Crystal; Space group; Case; Method; Remark; Shear modulus (at small strain) [GPa]
MoSi₂; No. 139; C11b structure, (010)[100] shear, all other stress components relaxed; r2SCAN meta-GGA; -; 204
TaN; No. 225; pure shear stress on the (110) plane in the [11̄0] direction; r2SCAN meta-GGA; in r2SCAN the structure is unstable, or nearly so, even before it's strained; 313